{"compound": "Zr2VN3", "space_group": "Amm2", "method": "PBEsol", "resistivity at 300 K [μΩ cm]": 60.3}
{"compound": "MgTi2Ir", "space_group": "Fm-3m", "method": "PBEsol", "resistivity at 300 K [μΩ cm]": 91.5}
{"compound": "AgAl3", "space_group": "Pmmm", "method": "PBEsol", "resistivity at 300 K [μΩ cm]": 5.9}
{"compound": "hcp hafnium metal", "system": "-1% biaxial strain in the (10-10) plane", "method": "r2SCAN", "resistivity at 300 K [μΩ cm]": 27.1, "observed": "unstrained Hf (hcp, P63/mmc): resistivity = 35.1 μΩ cm (293 K)"}
{"compound": "ScAgSn", "space_group": "P6_3mc", "method": "r2SCAN", "remark": "doubtful", "resistivity at 300 K [μΩ cm]": 33.5}
{"compound": "SrCa2Au", "space_group": "P4mm", "method": "r2SCAN", "resistivity at 300 K [μΩ cm]": 17.8}
{"compound": "SrAg2Y", "space_group": "Fm-3m", "method": "r2SCAN", "resistivity at 300 K [μΩ cm]": 18.9}
{"compound": "ZnAsTe", "space_group": "Pmn21", "method": "PBEsol", "resistivity at 300 K [μΩ cm]": 39.8}
{"compound": "YRh4P3", "space_group": "P4/mmm", "method": "PBEsol", "resistivity at 300 K [μΩ cm]": 24.8}
{"compound": "ordered Hf0.75Zr0.25N", "space_group": "P4/mmm", "method": "PBEsol", "resistivity at 300 K [μΩ cm]": 11.7}
{"compound": "Zr3AlC2N2", "space_group": "P3m1", "method": "PBEsol", "resistivity at 300 K [μΩ cm]": 51.1}
{"compound": "SrPdSn3", "space_group": "I4mm", "method": "r2SCAN", "resistivity at 300 K [μΩ cm]": 24.2}
{"compound": "Zr2AgAl", "space_group": "I4/mmm", "method": "PBEsol", "resistivity at 300 K [μΩ cm]": 26.8}
{"compound": "TiRu2IrAl2", "space_group": "Cmmm", "method": "PBEsol", "resistivity at 300 K [μΩ cm]": 9.6}
{"compound": "Y3HfN4", "space_group": "Cmmm", "method": "PBEsol", "resistivity at 300 K [μΩ cm]": 14.3}
{"compound": "Zr3Cu3SiGe2", "space_group": "P-62m", "method": "r2SCAN", "resistivity at 300 K [μΩ cm]": 111.2}
{"compound": "MoAl", "space_group": "Fd-3m", "method": "PBEsol", "resistivity at 300 K [μΩ cm]": 19.1}
{"compound": "Ti2Nb2CN3", "space_group": "Imm2", "method": "PBEsol", "resistivity at 300 K [μΩ cm]": 23.3}
{"compound": "RuPtAl2", "space_group": "Pmmm", "method": "PBEsol", "resistivity at 300 K [μΩ cm]": 7.5}
{"compound": "TiTaNb6", "space_group": "Amm2", "method": "r2SCAN", "resistivity at 300 K [μΩ cm]": 45.9}
{"compound": "Sr2NiCu", "space_group": "R3m", "method": "PBEsol", "resistivity at 300 K [μΩ cm]": 12.1}
{"compound": "Pt2CuAl4", "space_group": "P4/mmm", "method": "PBEsol", "resistivity at 300 K [μΩ cm]": 9.3}
{"compound": "CaAuZn2", "space_group": "R3m", "method": "PBEsol", "resistivity at 300 K [μΩ cm]": 24.2}
{"compound": "Zr2CO", "space_group": "R-3m", "system": "-1% uniaxial strain along [0001]", "method": "r2SCAN", "resistivity at 300 K [μΩ cm]": 16.7}